DFT results

r2SCAN+rVV10 gives the (0001) surface of Ag₂BiIO₆ in R3, no. 146 a surface energy γ of 0.43 J/m².
DFT-r2SCAN gives Na3Sc2TiSe6 in P-3m1 a mass density of 4.20 g/cc, an E_compound − E_competing phases of 6 meV atom⁻¹, a cohesive energy (E_coh) of 4.28 eV atom⁻¹ and a Fermi-level density of states of 0.11 per eV per atom.